{"compound": "C₃H₅Cl₃MnN₂", "space_group": "C2/c, no. 15", "method": "r2SCAN+rVV10", "dE_g/dP [meV/GPa]": -77.4, "computed slope of E_g versus the natural logarithm of volume [eV]": 1.38, "computed V(∂E_g^dir/∂V) [eV]": 1.28, "logarithmic derivative of the magnetic moment with respect to volume": 0.03, "K [GPa]": 17.9}